| formula | space group | system | method | calculated lowest direct band-gap energy E_dir [eV] |
|---|---|---|---|---|
| Br1 Cd1 S2 Sb1 | C2/m | ε_[100] = -1.5%, uniaxial | HSE06@PBE | 2.306 |